Compound  Symmetry  Case  Functional  Result
B11 CuTi  -  +0.75% shear strain between [001] and [100]  r2SCAN  mean nearest-neighbour (NN) spacing 2.573 Å; shortest Cu–X distance (X in the first shell) 2.531 Å; maximum first-shell Cu–neighbour separation r_max 2.717 Å
Cu5Co3  P4mm  -  PBEsol  DOS near E_F (about ±0.2 eV) 0.748 states/eV per atom; spin polarization P close to the Fermi level -56.88 %; largest local spin magnetic moment μ_spin 1.611 μB
ZrUCsTe5  Pmma  -  HSE06  DOS near E_F (about ±0.4 eV) 0.234 states/eV per atom; spin polarization P close to the Fermi level 9.54 %; largest local spin magnetic moment μ_spin 1.997 μB
Al4Pt2WTi  Pmm2  -  PET-MAD-S 1.6 (machine-learned potential)  min. optical phonon freq. at Γ (imag. as negative) 47.73 cm-1
RhTeBr  C2/m  -  rMS-RPBEl  hole conductivity effective mass (directional harmonic mean) 0.991 mₑ
NiAgO2  C2/c  -  r2SCAN  lattice parameter a 12.64 Å; unit-cell edge length b 2.915 Å; unit-cell edge length c 5.227 Å; volumetric mass density 7.234 g/cm^3; mean nearest-neighbour (NN) spacing 1.937 Å; β (conventional cell) 108.7 deg
HfNi6Sb  P4/mmm  -  SevenNet-l3i5 (machine-learned potential)  formation energy -0.4 eV per atom
Sc3O  P6322  -  PBEsol  formation energy -1.5 eV per atom